Calculated properties

rhombohedral Ba₂STe (space group No. 166), +1.5% biaxial (0001) strain at constant perpendicular cell length
functional: revTPSS
calculated direct band gap: 2.080 eV

WMoTeSe3 (space group P1), +2% uniaxial strain along [001], other dimensions held
functional: HSE06@PBE
calculated direct band gap: 1.542 eV